Simulation summary

When the reaction H2O(g) → OH* + H* (dissociative adsorption) at the two atoms of the upper terrace's last dimer (bare Si and bare Si) on 2×1-reconstructed Si(001) with rebonded SB steps, otherwise H-terminated (4.73 nm² surface cell) is calculated with rev-vdW-DF2//r2SCAN+rVV10 (remark: not checked against measurements), the adsorption energy before reaction, E(adsorbed) − E(separated) is -0.59 eV and the reaction energy with the separated reactants as the zero of energy, to the product is -2.47 eV.
We ran HSE06-D3(BJ)//r2SCAN+rVV10 with a ωB97M-V cluster correction on the etch step (*O)3SiF + CHF3(g) → (*O)2SiF2 + *OCHF2 (CHF3 breaking the Si-O back bond) on α-cristobalite SiO<sub>2</sub>(101) with a surface fluorine density of 4.9 nm⁻² (1.63 nm² surface cell) (remark: not checked against measurements) and found that its E<sub>ads</sub> = E(surface + reactant) − E(surface) − E(reactant) is -0.20 eV and its product energy minus the sum of the isolated reactant energies is 0.56 eV.
When the reaction Si3H8(g) + H* → SiH3* + Si2H6(g) (exchange with a surface group; the molecule's Si atom gives one of its own H atoms to the leaving group, and takes the surface's) at a surface Ge atom next to Si on Si(001)-(2×1):H (2.36 nm² surface cell) is calculated with RPBE//r2SCAN+rVV10 (remark: not checked against measurements), the adsorption energy before reaction, E(adsorbed) − E(separated) is 0.37 eV, the net reaction energy including product desorption, from separated reactants to separated products is -0.19 eV, the product-complex energy relative to the separated reactants (products adsorbed, not yet desorbed) is 0.24 eV and the desorption energy of the volatile product is -0.43 eV.